At the HSE06 level, Zr-site Ca (CaZr) in monoclinic ZrO2 (P21/c, monoclinic) (charge -1, spin 1/2, about C1 symmetry, nucleus: Zr with 7 O at 2.05 to 2.26 Å, 4.77 Å from the atom with the most spin) (remark: this charge is never the stable one) shows a ⁹¹Zr nuclear quadrupole coupling constant (NQCC) of -26.2 MHz, a quadrupole asymmetry parameter of 0.48 and a Voronoi spin population of the atom of 0.001 electrons.

At the PBEsol on HSE06 geometries level, Zr-site Al paired with Hf-site W (AlZr–WHf) in HfZrO4 (Pc, monoclinic) (polar orthorhombic phase, Hf and Zr in alternate (001) planes, charge +2, spin 1/2, about C1 symmetry, nucleus: Zr with 7 O at 2.06 to 2.30 Å, 3.64 Å from the atom with the most spin) shows a ⁹¹Zr nuclear quadrupole coupling constant (NQCC) of -16.9 MHz and a Voronoi spin population of the atom of 0.000 electrons.